revPBE run on cubic nickel silicide NiSi2 in Fm-3m, (110) slab, 11.4 Å slab (remark: doubtful: it includes the strain energy of another functional's geometry) finished: surface energy = 0.96 J/m2
DFT (PBEsol) run on Al2GaNP2 in P3m1, (11-20) surface, 3.6 Å film finished: surface energy = 0.48 J/m2
r2SCAN meta-GGA run on orthorhombic In3Ga2P4As in Imm2, (010) slab, 4.1 Å slab (remark: doubtful: it includes the strain energy of another functional's geometry) finished: surface energy = 0.59 J/m2
DFT-LDA run on trigonal titanium molybdenum nitride TiMoN2 in P-3m1, (11-20) slab, 9.9 Å slab finished: surface energy = 2.96 J/m2
MACE-MPA-0 (machine-learned potential) run on hexagonal Co-Cu compound CoCu in P-6m2, (11-20) slab, 6.1 Å slab finished: surface energy = 1.82 J/m2
DFT (PBE) run on WMo2 in Fmmm, (100) surface, 4.7 Å film (remark: doubtful: it includes the strain energy of another functional's geometry) finished: surface energy = 3.59 J/m2
SevenNet-0 (machine-learned potential) run on Sc2TiSiO7 in Cm, (010) surface, 4.3 Å film finished: surface energy = 1.33 J/m2
non-SCC DFTB (tight binding) run on hexagonal SiC in P63/mmc, (10-10) slab, 5.0 Å slab finished: surface energy = 1.44 J/m2; vs measured: SiC (phase not stated): mean surface energy 2.8 J/m² (ceramic)
DFT (PBE) run on Y2ScInN4 in Cm, (010) surface, 5.1 Å film finished: surface energy = 2.18 J/m2
DFT (PBEsol) run on corundum-type Ga2O3, (0001) slab, 11.2 Å slab finished: surface energy = 1.11 J/m2
DFT (PBEsol) run on K4ZnPAs in R3m, (11-20) surface, 11.3 Å film finished: surface energy = 0.31 J/m2
PBE+D3(BJ) run on tetragonal Bi2O2S in I4/mmm, (100) slab, 5.7 Å slab (remark: doubtful: it includes the strain energy of another functional's geometry) finished: surface energy = 1.07 J/m2